Ba2 Bi1 O6 Ta1 (space group #87), neutral Ba vacancy (V_Ba), 30-atom cell, μi = μi(pure element) by DFT-LDA (remark: doubtful: it includes the strain energy of another functional's geometry) => energy of formation 7.31 eV
La2YLuO6 (space group P3m1), neutral Lu-on-La antisite (site 1 of 2), 30-atom cell by HSE06@PBE => computed widest gap in the density of states around EF 5.835 eV, computed HOMO-LUMO gap 5.835 eV